DFT results

Q: What does r²SCAN give for orthorhombic MgSiO3 perovskite?
A: The Debye temperature from elastic constants is 1080 K.
When it is measured, the Debye temperature is 1094 K (perovskite, 298 K, from elastic constants, from room-temperature elastic moduli).

Task: estimate the r²SCAN result for CdMnOS (space group P4/nmm) (remark: not the ground state).
Answer: formation energy per atom -1.2 eV per atom